Relaxed structures from a DFT study of Ca on Al's site next to Zn on Al's site in Al2O3 (R-3c)

They can include metastable forms and reference structures, such as a clean host or a free molecule. Learned potentials proposed many of the starting structures, and made any amorphous part.

A periodic cell (Al74CaO114Zn, charge -1, net moment 1 μB), relaxed in DD-r2SCAN (32.2% exact exchange):
190
Lattice="4.7188 10.8976 -4.2966 7.0782 -9.5354 -4.2966 -11.797 -1.3622 -4.2966" pbc="T T T"
O -0.727 -1.474 -11.807
O 1.634 0.108 -11.826
O -0.908 1.363 -11.83
Al 0 0.001 -10.977
Al 0.011 -2.714 -10.495
Al -2.357 1.365 -10.503
Al 2.368 1.359 -10.502
O -3.801 -4.09 -9.671
O 0.924 -4.076 -9.66
O -1.626 -2.789 -9.666
O 3.079 -2.829 -9.671
O -3.978 -1.253 -9.68
O 5.438 -1.253 -9.672
O 0.73 -1.243 -9.669
O -1.438 0.01 -9.674
O 3.273 -0.003 -9.669
O -3.981 1.25 -9.669
O 5.441 1.249 -9.663
O 0.726 1.255 -9.684
O -1.639 2.836 -9.673
O 3.084 2.835 -9.682
O -3.803 4.083 -9.666
O 0.916 4.082 -9.677
O -1.644 5.344 -9.657
O -1.574 -5.2 -9.634
Al -4.753 -5.421 -8.808
Al 0.025 -5.444 -8.823
Al 2.362 -1.354 -8.822
Al 7.069 -1.361 -8.831
Al -2.351 -1.344 -8.828
Al -4.709 2.714 -8.834
Al 0.001 2.722 -8.836
Al 4.714 2.724 -8.832
Al -2.362 6.813 -8.83
Al 2.349 -4.07 -8.354
Al 9.439 -0.006 -8.352
Al -2.36 4.091 -8.356
Al 2.361 4.074 -8.358
Al -4.731 8.159 -8.358
Al -4.737 -8.148 -8.33
Al -2.336 -4.076 -8.333
Al -4.715 -0.017 -8.35
Al 0.013 0.01 -8.348
Al 4.71 0.009 -8.344
O -0.727 -6.713 -7.552
O -0.744 1.481 -7.551
O 4.013 3.999 -7.56
O -0.909 -9.557 -7.5
O -3.076 -8.285 -7.54
O -5.468 -6.698 -7.473
O -3.271 -5.449 -7.523
O 1.445 -5.449 -7.522
O -5.446 -4.205 -7.514
O -0.705 -4.189 -7.494
O 3.961 -4.182 -7.512
O -3.056 -2.62 -7.513
O 1.634 -2.608 -7.52
O 6.343 -2.615 -7.53
O -5.539 -1.429 -7.535
O -0.905 -1.352 -7.516
O 3.811 -1.374 -7.54
O 8.527 -1.375 -7.517
O -7.491 -0.137 -7.48
O -3.072 -0.112 -7.519
O 1.643 -0.106 -7.525
O 6.36 -0.113 -7.522
O -5.385 1.485 -7.517
O 3.997 1.484 -7.529
O 8.718 1.47 -7.521
O -3.258 2.735 -7.517
O 1.436 2.722 -7.541
O 6.171 2.722 -7.528
O -5.429 3.98 -7.521
O -0.73 3.983 -7.538
O 8.709 3.973 -7.515
O -7.798 5.555 -7.519
O -3.088 5.562 -7.519
O 1.639 5.561 -7.539
O -5.633 6.805 -7.504
O -0.92 6.809 -7.524
O -3.087 8.063 -7.525
Al -7.093 -6.812 -6.672
Al -2.354 -6.813 -6.689
Al 2.348 -6.816 -6.681
Al -4.685 -2.748 -6.68
Al 0.009 -2.717 -6.672
Al 4.71 -2.715 -6.68
Al -7.023 1.391 -6.69
Al -2.354 1.364 -6.685
Al 7.08 1.363 -6.679
Al -4.718 5.449 -6.678
Al 0.001 5.447 -6.712
Al 4.719 5.453 -6.696
Al -2.354 9.527 -6.673
Al 9.468 -2.697 -6.634
Al 2.358 1.37 -6.602
Al 2.351 -9.532 -6.2
Al -4.728 -5.463 -6.2
Al 0 -5.444 -6.207
Al 4.672 -5.423 -6.202
Al -7.012 -1.354 -6.205
Al -2.349 -1.361 -6.204
Al 7.081 -1.364 -6.208
Al 2.367 -1.344 -6.204
Al -4.699 2.726 -6.212
Al -0.006 2.727 -6.226
Al 4.72 2.733 -6.22
Al -2.37 6.815 -6.212
Al 2.352 6.825 -6.224
Al 7.072 6.794 -6.206
Zn -9.423 2.729 -5.938
O 3.082 2.715 -5.472
O 3.073 -8.065 -5.365
O 0.909 -6.814 -5.383
O 5.571 -6.817 -5.369
O -1.637 -5.563 -5.387
O 3.062 -5.558 -5.366
O -8.718 -3.993 -5.366
O -3.992 -3.989 -5.375
O 0.722 -3.982 -5.365
O 5.41 -3.963 -5.36
O -6.15 -2.734 -5.363
O -1.448 -2.731 -5.377
O 3.26 -2.721 -5.366
O -8.713 -1.489 -5.398
O -3.97 -1.487 -5.353
O 0.714 -1.489 -5.381
O 5.45 -1.478 -5.376
O -1.642 0.114 -5.37
O 3.138 0.082 -5.431
O -8.434 1.205 -5.385
O 0.835 1.346 -5.445
O -3.79 1.368 -5.366
O 5.659 1.367 -5.387
O -6.346 2.617 -5.38
O -1.644 2.63 -5.374
O -4.005 4.202 -5.371
O 0.701 4.233 -5.427
O 5.469 4.205 -5.4
O -1.476 5.451 -5.382
O 3.286 5.487 -5.401
O 0.704 6.716 -5.394
O 5.445 6.698 -5.366
O 3.07 8.28 -5.362
O 0.91 9.538 -5.364
O 7.631 -5.549 -5.288
O -6.274 0.089 -5.324
Al 0.006 -0.007 -4.552
Al 2.39 4.142 -4.594
Al 4.704 -8.182 -4.532
Al -2.354 -4.093 -4.543
Al 2.347 -4.083 -4.527
Al -9.432 -0.034 -4.528
Al -4.678 -0.006 -4.518
Al 4.725 0.009 -4.546
Al -2.388 4.087 -4.532
Al 4.707 8.156 -4.521
Al 2.354 -6.814 -4.059
Al -4.721 -2.727 -4.059
Al -0.01 -2.712 -4.052
Al 4.704 -2.714 -4.058
Al -7.059 1.318 -4.069
Al -2.344 1.373 -4.061
Al -0.072 5.447 -4.115
Al 4.737 5.435 -4.066
Ca 2.33 1.468 -3.725
O 1.602 5.439 -3.358
O 3.854 4.053 -3.312
O 1.639 -5.348 -3.224
O -0.917 -4.083 -3.233
O 3.8 -4.088 -3.217
O 1.626 -2.875 -3.211
O -3.096 -2.845 -3.219
O -5.428 -1.263 -3.201
O -0.812 -1.28 -3.235
O 3.997 -1.255 -3.22
O 1.295 -0.241 -3.185
O -3.272 0.013 -3.213
O -5.438 1.25 -3.208
O -0.704 1.285 -3.224
O -3.103 2.836 -3.225
O 1.409 3.3 -3.232
O -0.997 4.131 -3.22
Al -2.388 -1.368 -2.383
Al 2.359 -1.411 -2.375
Al -0.102 2.806 -2.328
Al -0.015 -0.041 -1.918
O -1.641 -0.111 -1.07
O 0.756 1.491 -1.146
O 0.898 -1.389 -1.025

A periodic cell (Al74CaO114Zn, charge -2), relaxed in DD-r2SCAN (32.2% exact exchange):
190
Lattice="4.7188 10.8976 -4.2966 7.0782 -9.5354 -4.2966 -11.797 -1.3622 -4.2966" pbc="T T T"
O -0.727 -1.476 -11.829
O 1.639 0.11 -11.809
O -0.904 1.361 -11.813
Al 0.005 -0.008 -10.977
Al -0.009 -2.739 -10.519
Al -2.348 1.369 -10.501
Al 2.352 1.37 -10.487
O 0.9 4.127 -9.753
O -1.637 -5.338 -9.657
O -3.807 -4.082 -9.672
O 0.902 -4.101 -9.676
O -1.642 -2.843 -9.671
O 3.079 -2.845 -9.669
O -3.991 -1.256 -9.67
O 0.705 -1.285 -9.72
O 5.443 -1.248 -9.665
O -1.457 -0.027 -9.695
O 5.473 1.249 -9.714
O -3.979 1.252 -9.657
O 3.098 2.837 -9.663
O -1.65 2.852 -9.689
O -3.818 4.09 -9.67
O -1.668 5.372 -9.714
O 3.263 0.01 -9.63
O 0.73 1.249 -9.645
Al -0.006 -5.457 -8.83
Al -4.716 -5.447 -8.842
Al -2.373 -1.373 -8.831
Al 2.324 -1.409 -8.825
Al 7.091 -1.351 -8.833
Al -4.719 2.719 -8.827
Al 4.765 2.718 -8.827
Al -0.036 2.795 -8.767
Al -2.361 6.818 -8.83
Al -4.719 -8.169 -8.359
Al -2.359 -4.086 -8.358
Al 2.361 -4.127 -8.353
Al -4.717 0.001 -8.352
Al -0.048 -0.032 -8.378
Al 4.757 -0.018 -8.361
Al 9.441 0.004 -8.356
Al -2.404 4.108 -8.368
Al 2.365 4.161 -8.391
Al -4.723 8.171 -8.346
O 1.494 -0.4 -7.563
O -0.762 1.428 -7.592
O 4.285 1.492 -7.56
O 1.324 3.017 -7.634
O -0.83 4.088 -7.595
O -0.917 -9.535 -7.512
O -3.083 -8.287 -7.523
O -5.449 -6.691 -7.544
O -0.734 -6.706 -7.515
O 1.437 -5.477 -7.521
O -3.273 -5.437 -7.544
O -5.44 -4.192 -7.529
O -0.726 -4.206 -7.518
O 4.002 -4.206 -7.52
O 1.645 -2.731 -7.499
O -3.099 -2.623 -7.525
O 6.358 -2.612 -7.518
O -5.627 -1.365 -7.514
O -0.952 -1.401 -7.533
O 3.807 -1.365 -7.515
O 8.539 -1.36 -7.517
O -3.088 -0.112 -7.518
O 6.395 -0.122 -7.526
O -5.455 1.47 -7.52
O 8.723 1.477 -7.521
O -3.296 2.725 -7.525
O 6.25 2.782 -7.501
O -5.444 3.977 -7.515
O 4.002 3.985 -7.52
O 8.736 3.986 -7.527
O -7.801 5.562 -7.519
O -3.113 5.581 -7.527
O 1.639 5.63 -7.538
O -5.636 6.802 -7.522
O -0.923 6.824 -7.518
O -3.088 8.075 -7.505
Ca 2.308 1.386 -6.912
Al -7.07 -6.806 -6.686
Al -2.384 -6.807 -6.691
Al 2.355 -6.82 -6.674
Al -4.723 -2.722 -6.681
Al 0.006 -2.733 -6.687
Al 4.718 -2.726 -6.682
Al 9.439 -2.722 -6.676
Al -7.09 1.357 -6.684
Al -2.329 1.38 -6.687
Al 7.084 1.374 -6.685
Al -4.729 5.448 -6.677
Al -0.004 5.413 -6.702
Al 4.718 5.448 -6.678
Al -2.355 9.546 -6.678
Al 2.374 -9.533 -6.222
Al -0.002 -5.456 -6.21
Al 4.722 -5.456 -6.213
Al -4.734 -5.432 -6.227
Al -7.086 -1.364 -6.202
Al -2.363 -1.358 -6.213
Al 2.35 -1.375 -6.184
Al 7.083 -1.362 -6.213
Al -9.44 2.725 -6.207
Al -4.72 2.71 -6.205
Al 4.732 2.72 -6.189
Al -2.357 6.809 -6.209
Al 2.348 6.817 -6.208
Al 7.077 6.814 -6.209
Zn 0.019 2.725 -6.037
O 3.094 -8.062 -5.376
O 0.924 -6.81 -5.372
O 5.636 -6.81 -5.367
O 3.084 -5.556 -5.365
O 7.801 -5.558 -5.369
O -1.637 -5.538 -5.379
O -8.721 -3.976 -5.361
O -4.005 -3.965 -5.379
O 0.715 -4.001 -5.357
O 5.445 -3.981 -5.378
O -6.165 -2.717 -5.362
O -1.454 -2.728 -5.376
O 3.28 -2.746 -5.366
O -4 -1.474 -5.376
O 5.456 -1.484 -5.366
O -6.366 0.105 -5.362
O -1.646 0.097 -5.363
O -3.846 1.336 -5.375
O -8.526 1.362 -5.36
O 5.662 1.358 -5.354
O -6.358 2.608 -5.364
O -4.012 4.195 -5.366
O 5.456 4.209 -5.366
O -1.454 5.457 -5.365
O 3.29 5.472 -5.362
O 5.447 6.708 -5.368
O 0.72 6.758 -5.377
O 3.082 8.286 -5.374
O 0.923 9.547 -5.372
O -8.712 -1.478 -5.347
O 0.709 -1.519 -5.346
O 3.119 -0.006 -5.27
O -1.782 2.597 -5.335
O 3.17 2.665 -5.261
O 0.785 4.35 -5.329
O 0.909 1.266 -5.201
Al 4.725 -8.173 -4.534
Al -2.369 -4.06 -4.534
Al 2.357 -4.089 -4.532
Al -9.438 -0.002 -4.526
Al -4.729 -0.008 -4.541
Al -0.015 -0.03 -4.499
Al 4.728 -0.014 -4.52
Al -2.364 4.09 -4.536
Al 2.382 4.096 -4.52
Al 4.715 8.172 -4.536
Al 2.386 -6.791 -4.054
Al -4.722 -2.725 -4.058
Al 0.003 -2.735 -4.058
Al 4.717 -2.73 -4.058
Al 2.364 1.33 -4.102
Al -7.081 1.36 -4.056
Al -2.378 1.37 -4.061
Al 0.02 5.465 -4.067
Al 4.724 5.451 -4.057
O 1.639 -5.33 -3.22
O -0.909 -4.079 -3.218
O 3.801 -4.092 -3.228
O -3.081 -2.804 -3.233
O 1.64 -2.838 -3.215
O -5.441 -1.256 -3.232
O -0.726 -1.266 -3.212
O 4.02 -1.283 -3.176
O -3.278 0 -3.221
O 1.446 -0.025 -3.156
O -0.758 1.239 -3.18
O 4.001 1.234 -3.195
O -5.444 1.25 -3.223
O -3.1 2.837 -3.196
O 1.646 2.843 -3.203
O -0.909 4.081 -3.23
O 3.818 4.117 -3.183
O 1.646 5.358 -3.192
Al -2.356 -1.355 -2.383
Al 2.367 -1.367 -2.373
Al 0.007 2.716 -2.399
Al 0.012 0 -1.899
O 0.911 -1.368 -1.053
O -1.631 -0.112 -1.066
O 0.723 1.474 -1.06

A periodic cell (Al74CaO114Zn), relaxed in r2SCAN:
190
Lattice="4.7594 10.9914 -4.332 7.1392 -9.6175 -4.332 -11.8986 -1.3739 -4.332" pbc="T T T"
O -0.73 -1.489 -11.901
O 1.645 0.112 -11.931
O -0.913 1.375 -11.931
Al 0 0.007 -11.068
Al -2.298 -4.012 -10.942
Al 0.041 -2.718 -10.574
Al -2.38 1.378 -10.583
Al 2.395 1.367 -10.582
Zn -2.358 -6.87 -10.013
O -3.816 -4.134 -9.768
O -4.006 -1.272 -9.759
O -1.446 0.015 -9.752
O -4.017 1.255 -9.75
O 0.736 1.27 -9.769
O -1.653 2.861 -9.755
O 3.113 2.86 -9.765
O 0.927 4.119 -9.759
O -1.573 -5.216 -9.708
O 0.935 -4.105 -9.738
O 3.107 -2.854 -9.749
O -1.615 -2.791 -9.723
O 5.492 -1.274 -9.75
O 0.747 -1.242 -9.747
O 3.308 -0.005 -9.749
O 5.493 1.253 -9.742
O -3.838 4.12 -9.747
O -1.66 5.394 -9.734
Al 0.047 -5.486 -8.89
Al -4.809 -5.45 -8.874
Al 2.39 -1.362 -8.891
Al 7.134 -1.384 -8.904
Al -2.369 -1.338 -8.89
Al -4.751 2.737 -8.915
Al 0.003 2.745 -8.917
Al 4.758 2.742 -8.911
Al -2.382 6.874 -8.907
Al -4.791 -8.206 -8.362
Al -2.347 -4.103 -8.355
Al 2.37 -4.097 -8.419
Al -4.761 -0.019 -8.417
Al 0.018 0.012 -8.412
Al 4.759 0.006 -8.412
Al 9.527 -0.009 -8.423
Al -2.384 4.126 -8.425
Al 2.384 4.105 -8.425
Al -4.768 8.226 -8.429
O -0.918 -9.639 -7.564
O -3.101 -8.348 -7.613
O -0.743 -6.774 -7.634
O -3.293 -5.499 -7.591
O 1.457 -5.496 -7.583
O -5.487 -4.234 -7.58
O 3.993 -4.218 -7.574
O 6.405 -2.658 -7.591
O -3.085 -2.638 -7.57
O 1.651 -2.625 -7.58
O -5.598 -1.43 -7.591
O -0.912 -1.357 -7.571
O 3.848 -1.383 -7.599
O 8.617 -1.424 -7.577
O -3.101 -0.111 -7.58
O 1.659 -0.105 -7.583
O 6.428 -0.129 -7.584
O -5.44 1.499 -7.587
O -0.748 1.493 -7.612
O 4.039 1.493 -7.593
O 8.798 1.475 -7.583
O 1.453 2.739 -7.608
O 6.228 2.741 -7.592
O -3.291 2.757 -7.583
O -5.477 4.015 -7.583
O -0.736 4.012 -7.61
O 4.048 4.034 -7.618
O 8.782 4.004 -7.574
O -7.884 5.594 -7.577
O -3.114 5.61 -7.582
O 1.659 5.609 -7.601
O -5.685 6.861 -7.566
O -0.919 6.866 -7.578
O -3.111 8.131 -7.586
O -5.519 -6.744 -7.524
O -0.704 -4.223 -7.545
Al -7.096 1.416 -6.773
Al 0.007 5.479 -6.79
Al 4.77 5.507 -6.761
Al -7.162 -6.868 -6.726
Al -2.37 -6.872 -6.731
Al 2.362 -6.882 -6.737
Al -4.731 -2.761 -6.732
Al 0.015 -2.731 -6.724
Al 4.747 -2.736 -6.732
Al -2.379 1.377 -6.745
Al 2.383 1.372 -6.654
Al 7.147 1.369 -6.735
Al -4.755 5.492 -6.736
Al -2.371 9.607 -6.731
Al 4.686 -5.459 -6.252
Al -7.076 -1.36 -6.258
Al 7.136 -1.377 -6.253
Al -4.746 2.743 -6.268
Al -0.013 2.738 -6.292
Al 4.782 2.749 -6.283
Al -2.393 6.873 -6.267
Al 2.371 6.9 -6.282
Al 7.133 6.861 -6.252
Al 2.374 -9.621 -6.248
Al -4.773 -5.506 -6.239
Al 0.006 -5.483 -6.248
Al -2.366 -1.367 -6.243
Al 2.389 -1.352 -6.246
O 3.146 0.092 -5.461
O 0.853 1.38 -5.472
O 3.124 2.715 -5.526
O 0.718 4.242 -5.493
O 5.514 4.246 -5.455
O 3.096 -8.137 -5.408
O 0.912 -6.875 -5.43
O 5.599 -6.865 -5.398
O -1.648 -5.611 -5.433
O 3.077 -5.605 -5.409
O -8.794 -4.024 -5.409
O -4.023 -4.023 -5.419
O 0.731 -4.009 -5.406
O 5.454 -3.996 -5.405
O -6.201 -2.755 -5.406
O -1.459 -2.749 -5.416
O 3.289 -2.742 -5.408
O -8.786 -1.504 -5.439
O -4.002 -1.499 -5.394
O 0.723 -1.496 -5.423
O 5.495 -1.488 -5.419
O -6.332 0.091 -5.372
O -1.649 0.121 -5.408
O -8.51 1.19 -5.448
O -3.826 1.378 -5.413
O 5.708 1.372 -5.432
O -6.414 2.639 -5.434
O -1.664 2.65 -5.426
O -4.051 4.234 -5.417
O -1.503 5.479 -5.439
O 3.312 5.564 -5.448
O 0.728 6.736 -5.397
O 5.491 6.759 -5.406
O 3.102 8.358 -5.408
O 0.925 9.611 -5.403
O 7.671 -5.592 -5.316
Al 2.475 4.172 -4.754
Al 4.736 -8.257 -4.567
Al -2.37 -4.127 -4.585
Al 2.366 -4.113 -4.562
Al -9.513 -0.051 -4.561
Al -4.72 -0.007 -4.56
Al 0.023 0.002 -4.597
Al 4.74 0.018 -4.584
Al -2.435 4.101 -4.577
Al 4.75 8.234 -4.565
Al -0.142 5.477 -4.187
Al 2.375 -6.872 -4.089
Al -4.761 -2.749 -4.088
Al -0.008 -2.729 -4.082
Al 4.74 -2.731 -4.086
Al -7.109 1.319 -4.106
Al -2.365 1.382 -4.097
Al 4.786 5.485 -4.091
Ca 2.302 1.58 -3.693
O 3.878 4.088 -3.375
O 1.655 -5.389 -3.252
O -0.923 -4.112 -3.26
O -0.806 -1.274 -3.26
O -0.696 1.327 -3.252
O -3.14 2.856 -3.252
O -1.026 4.148 -3.253
O 1.464 5.095 -3.313
O 3.832 -4.119 -3.243
O -3.123 -2.869 -3.237
O 1.64 -2.889 -3.235
O -5.472 -1.274 -3.226
O 4.034 -1.263 -3.245
O 1.327 -0.209 -3.218
O -3.296 0.014 -3.238
O 4.303 1.24 -3.215
O -5.486 1.257 -3.236
O 1.443 3.591 -3.21
Al -2.4 -1.371 -2.406
Al 2.384 -1.41 -2.404
Al -0.166 2.841 -2.304
Al -0.007 -0.038 -1.942
O 0.781 1.536 -1.198
O -1.647 -0.104 -1.082
O 0.908 -1.391 -1.038

A periodic cell (Al74CaO114Zn, charge -1, net moment 1 μB), relaxed in r2SCAN:
190
Lattice="4.7594 10.9914 -4.332 7.1392 -9.6175 -4.332 -11.8986 -1.3739 -4.332" pbc="T T T"
O -0.734 -1.485 -11.902
O 1.649 0.113 -11.92
O -0.919 1.376 -11.92
Al 0 0.001 -11.068
Al 0.013 -2.742 -10.581
Al -2.377 1.377 -10.585
Al 2.385 1.373 -10.59
O 3.106 -2.854 -9.75
O -4.012 -1.26 -9.757
O 5.485 -1.259 -9.752
O -1.452 0.005 -9.752
O 3.301 0 -9.751
O 0.731 1.265 -9.76
O 3.108 2.861 -9.762
O 0.922 4.118 -9.755
O -1.6 -5.28 -9.724
O -3.834 -4.119 -9.745
O 0.93 -4.117 -9.739
O -1.641 -2.833 -9.748
O 0.735 -1.257 -9.748
O -4.015 1.264 -9.746
O 5.485 1.264 -9.746
O -1.652 2.862 -9.75
O -3.835 4.12 -9.744
O -1.657 5.39 -9.737
Al -4.79 -5.469 -8.886
Al 0.026 -5.498 -8.894
Al -2.371 -1.361 -8.902
Al 2.383 -1.366 -8.899
Al 7.13 -1.365 -8.903
Al -4.749 2.74 -8.906
Al 0.002 2.745 -8.907
Al 4.754 2.75 -8.907
Al -2.383 6.872 -8.902
Al -4.773 -8.226 -8.401
Al -2.368 -4.115 -8.409
Al 2.374 -4.108 -8.421
Al -4.753 -0.014 -8.414
Al 0.012 0.009 -8.414
Al 4.749 0.01 -8.413
Al 9.52 0.005 -8.42
Al -2.376 4.127 -8.42
Al 2.379 4.112 -8.423
Al -4.773 8.236 -8.421
O -0.921 -9.631 -7.57
O -3.105 -8.354 -7.598
O -0.73 -6.767 -7.606
O -3.301 -5.496 -7.586
O 1.459 -5.495 -7.583
O -5.494 -4.243 -7.575
O -0.718 -4.23 -7.567
O 4.004 -4.219 -7.574
O -3.082 -2.644 -7.575
O 1.648 -2.633 -7.583
O 6.402 -2.629 -7.586
O -5.583 -1.443 -7.598
O -0.914 -1.367 -7.58
O 3.844 -1.39 -7.608
O 8.594 -1.354 -7.576
O -3.098 -0.113 -7.58
O 1.658 -0.109 -7.587
O 6.408 -0.107 -7.583
O -5.431 1.502 -7.576
O -0.751 1.493 -7.612
O 4.031 1.499 -7.594
O 8.79 1.49 -7.582
O 1.447 2.747 -7.6
O 6.222 2.749 -7.589
O -3.284 2.76 -7.577
O -5.477 4.016 -7.583
O -0.734 4.018 -7.591
O 4.047 4.033 -7.623
O 8.784 4.011 -7.576
O -7.855 5.609 -7.579
O -3.111 5.611 -7.579
O 1.65 5.606 -7.593
O -5.677 6.866 -7.564
O -0.928 6.869 -7.583
O -3.114 8.135 -7.588
O -5.511 -6.757 -7.543
O -7.539 -0.136 -7.539
Al -0.001 5.496 -6.752
Al 4.757 5.498 -6.753
Al -7.152 -6.87 -6.73
Al -2.377 -6.87 -6.748
Al 2.372 -6.871 -6.737
Al -4.726 -2.773 -6.737
Al 0.006 -2.744 -6.732
Al 4.754 -2.738 -6.739
Al 9.534 -2.711 -6.73
Al -7.085 1.403 -6.739
Al -2.373 1.375 -6.741
Al 2.381 1.384 -6.664
Al 7.139 1.379 -6.736
Al -4.757 5.497 -6.735
Al -2.377 9.613 -6.733
Al 2.369 -9.61 -6.25
Al -0.002 -5.493 -6.255
Al 4.723 -5.472 -6.252
Al -7.075 -1.366 -6.254
Al -2.372 -1.374 -6.252
Al 2.386 -1.362 -6.259
Al 7.143 -1.37 -6.255
Al -0.004 2.75 -6.268
Al -4.736 2.752 -6.26
Al 4.756 2.759 -6.267
Al -2.385 6.875 -6.256
Al 2.375 6.879 -6.265
Al 7.133 6.852 -6.256
Al -4.768 -5.509 -6.249
Zn -9.543 2.801 -6.154
O 3.18 0.074 -5.492
O 0.842 1.351 -5.491
O 3.107 2.738 -5.515
O 3.1 -8.132 -5.409
O 0.918 -6.871 -5.426
O 5.626 -6.875 -5.412
O -1.655 -5.609 -5.43
O 3.092 -5.604 -5.411
O -8.793 -4.024 -5.411
O -4.029 -4.023 -5.419
O 0.726 -4.017 -5.412
O 5.461 -3.997 -5.404
O -6.206 -2.756 -5.407
O -1.462 -2.757 -5.423
O 3.29 -2.746 -5.411
O -8.791 -1.49 -5.447
O -4.009 -1.497 -5.397
O 0.719 -1.502 -5.425
O 5.499 -1.492 -5.419
O -6.344 0.098 -5.364
O -1.66 0.113 -5.415
O -8.532 1.265 -5.437
O -3.825 1.38 -5.409
O 5.709 1.381 -5.43
O -6.397 2.642 -5.423
O -1.656 2.65 -5.415
O -4.032 4.239 -5.414
O 5.515 4.241 -5.44
O 0.711 4.265 -5.446
O -1.475 5.504 -5.417
O 3.315 5.526 -5.441
O 0.714 6.78 -5.435
O 5.492 6.757 -5.411
O 3.095 8.352 -5.402
O 0.915 9.625 -5.412
O 7.713 -5.599 -5.346
Al 4.744 -8.248 -4.568
Al -2.378 -4.128 -4.578
Al 2.368 -4.119 -4.568
Al -9.519 -0.016 -4.576
Al -4.726 -0.003 -4.557
Al -0.003 -0.01 -4.586
Al 4.78 0.006 -4.588
Al -2.393 4.128 -4.569
Al 2.391 4.171 -4.603
Al 4.748 8.228 -4.558
Al 2.375 -6.872 -4.089
Al -4.764 -2.75 -4.088
Al -0.013 -2.738 -4.083
Al 4.745 -2.738 -4.089
Al -7.127 1.342 -4.098
Al -2.371 1.384 -4.092
Al -0.031 5.503 -4.112
Al 4.776 5.489 -4.104
Ca 2.385 1.412 -3.793
O 1.653 5.533 -3.359
O -0.927 -4.12 -3.258
O -0.826 -1.298 -3.261
O 3.888 4.088 -3.337
O 1.652 -5.394 -3.25
O 3.833 -4.122 -3.243
O -3.126 -2.872 -3.245
O 1.64 -2.901 -3.238
O -5.479 -1.27 -3.231
O 4.027 -1.261 -3.249
O 1.292 -0.252 -3.203
O -3.306 0.013 -3.24
O -5.487 1.266 -3.234
O -0.724 1.281 -3.247
O -3.124 2.863 -3.25
O 1.441 3.196 -3.243
O -0.986 4.163 -3.241
Al -2.415 -1.382 -2.405
Al 2.375 -1.426 -2.393
Al -0.092 2.802 -2.355
Al -0.02 -0.047 -1.924
O -1.66 -0.113 -1.075
O 0.741 1.49 -1.127
O 0.906 -1.403 -1.029
